TiSi2C3 (Pmm2, #25) by PET-MAD-S 1.6 (machine-learned potential) (remark: without LO-TO splitting) => highest optical phonon frequency at Γ 854 cm⁻¹
BiCs4AsSb4 (Fmm2, #42) by r²SCAN (remark: without LO-TO splitting) => highest optical phonon frequency at Γ 233 cm⁻¹
SrBeSbH (P3m1) by r²SCAN (remark: without LO-TO splitting) => highest optical phonon frequency at Γ 1512 cm⁻¹
Cd2MgSTe2 (P3m1, #156) by N12 (remark: without LO-TO splitting) => highest optical phonon frequency at Γ 273 cm⁻¹